- SiCl/Cu(111), slab area 0.9 × 10⁻¹⁴ cm² per cell: rev-vdW-DF2 (remark: at best metastable in rev-vdW-DF2) work function at a coverage of 7.8 per nm² 5.68 eV, mean Bader partial charge summed over each adsorbate, at 7.8 adsorbates per square nanometer 0.07 e, work function at a coverage of 8.9 per nm² 5.76 eV, mean Bader partial charge summed over each adsorbate, at 8.9 adsorbates per square nanometer 0.05 e
- densified amorphous SiO2, one Kr atom, at one cell's bottleneck, in a ring of 9 Si and 9 O atoms, centred 2.16 Å from the nearest atom of the undisturbed glass, closest contact Kr to O 2.62 Å: r2SCAN+rVV10 (remark: not checked against measurements; the glass is a bond-switching model) permeation energy barrier ΔE$_{perm}$ (top of the easiest pathway through the glass, with the free gas as zero) 3.07 eV, migration barrier from the lowest-energy site to the highest saddle point on the most favorable path through the glass 2.82 eV, permeation-barrier zero-point correction ΔE$_{ZPE}$ 0.02 eV
- vanadium aluminum carbide (P6$_{3}$/mmc, hexagonal), neutral aluminum vacancy defect, μ_Al taken from the elemental phase: r2SCAN+rVV10 on rescaled r2SCAN geometries (remark: not checked against measurements) energy of formation 3.13 eV
- gallium-doped wurtzite Al$_{0.67}$Sc$_{0.33}$N (25% of cation sites), stress-free, Al$_{20}$Sc$_{16}$Ga$_{12}$N$_{48}$ SQS supercell, one configuration: DFT (r2SCAN) (remark: the same calculation in r2SCAN+rVV10 missed its lab check) high-frequency dielectric constant perpendicular to the c axis 5.23, ε$_{∞}$ parallel to c 5.45